DFT results

formula	symmetry	theory	remark	calculated absorption edge offset above E<sub>g</sub> [eV]	E<sub>onset</sub> (direct absorption, α = 10/μm) [eV]	optical absorption coefficient for vertical transitions at a wavelength of 589 nm [per μm]	photovoltaic efficiency limit of a 0.5 μm film from direct optical transitions [%]
Cs<sub>3</sub>Tb<sub>3</sub>PuS<sub>8</sub>	R-3m	r2SCAN+rVV10 shifted to the HSE06 gap	4f levels left out	0.20	3.98	0.15	17.1